| crystal | symmetry | case | method | remark | result |
|---|---|---|---|---|---|
| Y_i in amorphous TiO2 | - | Fermi level at mid-gap | PBEsol on r2SCAN geometries | not checked against measurements; a learned potential made the glass | thermodynamically stable charge state 3 e |
| Si | Fd-3m | perfect 60° dislocation with an interstitial K at its core,, Burgers vector 1/2⟨110⟩, line along ⟨110⟩, glide plane (111), core structure: glide set, with a 5/7 ring and its core atoms paired along the line, one defect per 15.4 Å of line | HSE06 on r2SCAN geometries | not checked against measurements | equilibrium charge state q at the dislocation core for EF = E_VBM + Eg/2 1 e; equilibrium charge state q in the bulk for EF = E_VBM + Eg/2 1 e; charge transition level ε(+1/-1) in the bulk, relative to the VBM 0.87 eV |
| GaN | P63mc | Ca substituting for Ga at an a-type threading edge dislocation (TED), Burgers vector 1/3⟨11-20⟩, line along [0001], glide plane (1-100), core structure: 5/7 ring, one defect per 10.4 Å of line | HSE06 on r2SCAN geometries | not checked against measurements | lowest-formation-energy charge state in the dislocation core, EF − EV = 51% of Eg 0.00 e; lowest-formation-energy charge state in the bulk crystal, EF − EV = 51% of Eg -1 e; ε(0/-1) − E_VBM,bulk at the core 1.79 eV; charge transition level ε(+1/0) in the bulk, relative to the VBM 0.03 eV; charge transition level ε(0/-1) in the bulk, relative to the VBM 0.25 eV |
| AlAs | F-43m | Fe substituting for Al at the As core of a 30° Shockley partial, Burgers vector 1/6⟨112⟩, line along ⟨110⟩, glide plane (111), core structure: glide set, with its core atoms paired along the line, one defect per 16.1 Å of line | HSE06 on r2SCAN geometries | not checked against measurements | equilibrium charge state q at the dislocation core for EF = E_VBM + Eg/2 -1 e; equilibrium charge state q in the bulk for EF = E_VBM + Eg/2 -1 e; charge transition level ε(0/-1) in the bulk, relative to the VBM 0.82 eV |